Crystal & Space group & Theory & Crystal density [g/cc] & Formation energy with respect to competing phases [meV atom⁻¹] & Crystal binding energy relative to isolated atoms [eV atom⁻¹] \\
\hline
ZnAl$_{3}$GeN$_{5}$ & P1 & r²SCAN & 4.45 & 22 & 5.10 \\
PbVO$_{3}$Cl & Pnma & r2SCAN+rVV10 & 6.08 & -15 & 5.12 \\